| Crystal | Space group | System | Theory | Volume [Å³ per atom] |
|---|---|---|---|---|
| orthorhombic MoCo2 | Cmcm | at 5 GPa | MACE-MPA-0 (machine-learned potential) | 12 |